DFT results

Si–O bond scission in aqueous Si(OSiH3)F2-OSiH3, a molecular model of SiO2, by H2O with the aid of HF, associative pathway, 3 additional explicit waters, etchant concentration 1 mol/L | LC-ωPBE-D3(BJ)/SMD//B3LYP-D4 (remark: this method missed its lab check) | ΔG(separated reactants → adduct Int4) at 25 °C: 57.8 kJ/mol | G(TS4) − G(separated reactants) for Si-O cleavage at 25 °C: 61.4 kJ/mol | G_rel of the product complex (25 °C, reference: infinitely separated reactants): 38.7 kJ/mol
the aqueous cleavage of the Si-N bond of SiH(NH2)2-NHSiH3 (a cluster model of hydrogen-rich nitride or polysilazane) by acid hydrolysis with H3O⁺, 3 further explicit waters, etchant at 1 mol/L, associative path | ωB97M-V/C-PCM//B3LYP-D4 (remark: this method missed its lab check) | ΔG(separated reactants → adduct Int4) at 25 °C: -37.7 kJ/mol | free energy at 25 °C of the 5th transition state, with 3 H transfers, taking the separated reactants as zero: -8.6 kJ/mol | relative free energy ΔG of the adduct IM5 at 25 °C (separated reactants taken as zero): -89.7 kJ/mol | ΔG(isolated reactants → TS6) at 25 °C with the Si-N bond breaking in TS6: -75.7 kJ/mol | G_rel of the product complex (25 °C, reference: infinitely separated reactants): -114.8 kJ/mol
aqueous Si–N bond cleavage in Si(NH2)3-NH2 (Si3N4 cluster model) by H2O with the assistance of HF, associative pathway, 3 additional explicit waters, etchant concentration 1 mol/L | DLPNO-CCSD(T)/CBS//B3LYP-D4 plus ωB97M-V/SMD solvation (remark: this method missed its lab check) | ΔG(separated reactants → adduct Int4) at 25 °C: -3.8 kJ/mol | G_rel of the 3rd TS (2 H transfers, T = 25 °C, separated reactants as reference): 6.0 kJ/mol | relative free energy ΔG of the adduct IM5 at 25 °C (separated reactants taken as zero): -68.8 kJ/mol | G(TS4) − G(separated reactants) for Si-N cleavage at 25 °C: -22.8 kJ/mol | G_rel of the product complex (25 °C, reference: infinitely separated reactants): -106.8 kJ/mol
silicon nitride wet-etch step in which H2O cleaves the Si-N bond of the model cluster Si(NH2)3-NHSi(OH)3 in aqueous solution, 3 additional explicit water molecules, pure water, associative mechanism | ωB97M-V/C-PCM//B3LYP-D4 (remark: this method missed its lab check) | ΔG(separated reactants → adduct Int4) at 25 °C: 27.9 kJ/mol | Gibbs free energy of the fifth transition state (Si–N bond cleavage) relative to the separated reactants at 25 °C: 41.5 kJ/mol | G_rel of the product complex (25 °C, reference: infinitely separated reactants): -55.9 kJ/mol
the aqueous cleavage of the Si-N bond of SiF3-NHSiH3 (a cluster model of silicon nitride) by water (helped by ethylenediamine), 3 further explicit waters, etchant at 1 mol/L, associative path | ωB97M-V/SMD//B3LYP-D4 (remark: this method missed its lab check) | ΔG(separated reactants → adduct Int4) at 25 °C: -19.4 kJ/mol | G_rel of the product complex (25 °C, reference: infinitely separated reactants): -74.9 kJ/mol
aqueous Si–N bond cleavage in SiF3-NHSiH3 (Si3N4 cluster model) by H2O with the assistance of H3PO4, associative pathway, 3 additional explicit waters, etchant concentration 1 mol/L | ωB97M-V/SMD//B3LYP-D4 (remark: this method missed its lab check) | ΔG(separated reactants → adduct Int4) at 25 °C: -31.8 kJ/mol | Gibbs free energy of the fifth transition state (Si–O bond cleavage) relative to the separated reactants at 25 °C: 6.2 kJ/mol | relative free energy ΔG of the adduct IM5 at 25 °C (separated reactants taken as zero): -9.3 kJ/mol | G_rel of the product complex (25 °C, reference: infinitely separated reactants): -17.8 kJ/mol
Si–O bond scission in aqueous SiF3-OSiH3, a molecular model of SiO2, by H2O with the aid of NH3, associative pathway, 3 additional explicit waters, etchant concentration 1 mol/L | ωB97M-V/C-PCM//B3LYP-D4 (remark: this method missed its lab check) | ΔG(separated reactants → adduct Int4) at 25 °C: 9.6 kJ/mol | G_rel of the product complex (25 °C, reference: infinitely separated reactants): -22.9 kJ/mol
H3O⁺-assisted Si–O scission of Si(NH2)3-OSiH3 (SiON cluster model) by HF in water, 3 more waters included explicitly, 1 mol dm⁻³ etchant with its components already associated, proceeds associatively | ωB97M-V/SMD//B3LYP-D4 (remark: this method missed its lab check) | ΔG(separated reactants → adduct Int4) at 25 °C: -86.4 kJ/mol | Gibbs free energy of TS5 (H transfer) relative to the separated reactants at 25 °C: -75.5 kJ/mol | relative free energy ΔG of the adduct IM5 at 25 °C (separated reactants taken as zero): -77.1 kJ/mol | ΔG(isolated reactants → TS6) at 25 °C with the Si-O bond breaking in TS6: -74.2 kJ/mol | G_rel of the product complex (25 °C, reference: infinitely separated reactants): -153.7 kJ/mol